First-principles data

Within DFT-PBEsol, Y4Pt3Ga (Pmm2) (-2% biaxial strain in the (001) plane) is found to have a volume per atom of 21.4 Å3/atom.